{"compound": "CaAl2Te4", "space_group": "I422", "method": "r2SCAN+rVV10", "mean electron mass [electron masses]": 0.30}
{"compound": "Ti₁₃O₂₂", "space_group": "P-1", "method": "r2SCAN+U", "mean electron mass [electron masses]": 35.00}
{"compound": "K₂PbTe₃O₁₂", "space_group": "R-3m", "method": "r2SCAN meta-GGA", "mean electron mass [electron masses]": 0.36}
{"compound": "K₃MnCr₂S₆", "space_group": "C2/m", "method": "r2SCAN meta-GGA", "mean electron mass [electron masses]": 1.60}
{"compound": "C15H16ClNO2S", "space_group": "P-1", "method": "r2SCAN+rVV10", "mean electron mass [electron masses]": 3.70}
{"compound": "thulium sesquisulfide", "space_group": "P2₁/m", "method": "r2SCAN meta-GGA", "mean electron mass [electron masses]": 0.71}
{"compound": "Er₃BeCrS₇", "space_group": "P6₃", "method": "r2SCAN meta-GGA", "mean electron mass [electron masses]": 3.10}
{"compound": "KCaF3", "space_group": "Pnma", "method": "r2SCAN meta-GGA", "mean electron mass [electron masses]": 0.57}
{"compound": "NaTi₂Cl₆", "space_group": "C2/m", "method": "r2SCAN+U", "mean electron mass [electron masses]": 7.60}
{"compound": "Na₃AsSe₄", "space_group": "I-43m", "method": "r2SCAN+rVV10", "mean electron mass [electron masses]": 0.49}
{"compound": "CuGe₂P₃", "space_group": "Cc", "method": "r2SCAN meta-GGA", "mean electron mass [electron masses]": 0.21}
{"compound": "YCrPaO₆", "space_group": "P312", "method": "r2SCAN meta-GGA", "mean electron mass [electron masses]": 3.10}